formula  symmetry  system  functional  remark  γ_surf [J/m2]
nickel monoboride (NiB)  #63  (010) surface, non-spin-polarized  r2SCAN meta-GGA  -  1.96
Ba2NbO4(001)  #139  -  r²SCAN+rVV10  -  0.62
Ca3La8N9H2  C2/m  (100) surface  r²SCAN+rVV10  -  0.87
thallium(III) chloride (TlCl3)  #190  (11-20) surface  r²SCAN+rVV10  -  0.29
La3Mg3Ni2Al(20-21)  #189  non-spin-polarized  r2SCAN meta-GGA  -  0.92
PdPtCu(100)  #12  -  r2SCAN meta-GGA  -  1.62
Ce2BiN2(103)  #139  -  r²SCAN+rVV10  -  0.94
Ta6C2N(10-11)  #162  -  r2SCAN meta-GGA  -  3.12
TbTc2Si2(001)  #139  another termination  r2SCAN meta-GGA  -  1.72
BaThBi4(151)  #63  -  r²SCAN+rVV10  -  0.61
AcMgSi(0001)  #194  -  r2SCAN meta-GGA  -  0.81
VMn(001)  #129  non-spin-polarized  GGA-PBE  -  3.13
Ba2OsO4(001)  #139  -  r²SCAN+rVV10  -  0.66
rubidium tetrabromopalladate (Rb2PdBr4)  #139  (101) surface  r²SCAN+rVV10  -  0.16
La2Ir3Pt(10-11)  #166  -  r2SCAN meta-GGA  -  1.70
CaRhSi(001)  #129  -  r2SCAN meta-GGA  -  0.51
RbRu2P2(001)  #139  another termination  GGA-PBE  -  0.52
ReSiB2P3(10-11)  #186  -  r2SCAN meta-GGA  may be polar  2.15
WSi(101)  #129  -  GGA-PBE  -  2.55
Hf2IrPt4Au(0001)  #189  -  r2SCAN meta-GGA  -  1.74
KTaN2(100)  #122  -  r²SCAN+rVV10  -  1.91
Ca2PrMg4Ge4(001)  #71  -  r2SCAN meta-GGA  -  0.81
KCu2S2  I4/mmm  (105) surface  GGA-PBE  -  0.33
Cu2Al3Ge(01-18)  #160  -  r2SCAN meta-GGA  -  1.22
shandite-type Rh3Pb2S2(0001)  -  another termination  GGA-PBE  -  0.39
RuIr(100)  #51  -  r2SCAN meta-GGA  -  2.68
Cs2YbI2F2(105)  #139  -  r²SCAN+rVV10  perhaps lowered by a distortion  0.41
Ba3NiCu2(041)  #63  non-spin-polarized  r2SCAN meta-GGA  -  0.31
Nb3Os2CuSn3(130)  #9  -  r2SCAN meta-GGA  may be polar  2.05
YHSe(11-20)  #187  -  r²SCAN+rVV10  -  1.31
Sr2Pt2In(11-1)  #15  -  r2SCAN meta-GGA  -  0.78
rhombohedral trinickel disulfide(11-23)  -  non-spin-polarized  GGA-PBE  -  0.75